## Bi$_{7}$Ta$_{3}$O$_{18}$ (space group C2/m), Mo$_{Ta}$ defect
the study of a defect in HSE06 (with r2SCAN's lattice and size correction) results
HSE06 donor charge transition level below the conduction band minimum: 1.83 eV
HSE06 acceptor ionisation energy of the defect, measured from the top of the valence band: 2.63 eV
deepest defect level from the nearest band edge (HSE06): 1.76 eV

## Ga3AlN4 (space group Pm), As on Al's site
the study of a defect in HSE06 (with r2SCAN's lattice and size correction) results
HSE06 donor charge transition level below the conduction band minimum: 0.95 eV
deepest defect level from the nearest band edge (HSE06): 0.95 eV

## InSiTe$_{3}$ (space group P$\bar{3}$1m), In$_{Te}$ defect
the study of a defect in HSE06 (in r2SCAN+rVV10's lattice) results
HSE06 donor charge transition level below the conduction band minimum: 0.05 eV
HSE06 acceptor ionisation energy of the defect, measured from the top of the valence band: 0.97 eV
deepest defect level from the nearest band edge (HSE06): 0.34 eV

## ZnInAlO4 (space group Cmcm), Zr on In's site
a hydrogen-like model (on r2SCAN's band mass) results
remark: a hydrogen-like estimate
HSE06 donor charge transition level below the conduction band minimum: 0.03 eV
deepest defect level from the nearest band edge (HSE06): 0.03 eV

## CdAlSbSe (space group R3m), Ir$_{Cd}$ defect
the study of a defect in HSE06 (with r2SCAN's lattice and size correction) results
HSE06 donor charge transition level below the conduction band minimum: 1.22 eV
HSE06 acceptor ionisation energy of the defect, measured from the top of the valence band: 1.24 eV
deepest defect level from the nearest band edge (HSE06): 0.06 eV

## matlockite lead chloride fluoride, Va$_{F}$ defect
the study of a defect in HSE06 (on r2SCAN+rVV10's structures) results
HSE06 donor charge transition level below the conduction band minimum: 0.85 eV
HSE06 acceptor ionisation energy of the defect, measured from the top of the valence band: 3.68 eV

## Cd$_{2}$Si(P$_{2}$O$_{7}$)$_{2}$ (space group C2/c), Bi$_{Cd}$ defect
the study of a defect in HSE06 (in r2SCAN's lattice) results
HSE06 donor charge transition level below the conduction band minimum: 1.04 eV
deepest defect level from the nearest band edge (HSE06): 1.04 eV

## Hf$_{3}$ZrO$_{8}$ (space group P1), vanadium-on-zirconium substitution
the study of a defect in HSE06 (with r2SCAN's lattice and size correction) results
HSE06 donor charge transition level below the conduction band minimum: 4.15 eV
HSE06 acceptor ionisation energy of the defect, measured from the top of the valence band: 2.37 eV
deepest defect level from the nearest band edge (HSE06): 2.37 eV